Simulation summary

Within r2SCAN, CaWO$_4$ (calcium tungsten oxide) (I4$_1$/a) (pressurized to 6 GPa) is found to have a lowest optical phonon frequency at Γ (imaginary shown as negative) of 82.28 cm^-1.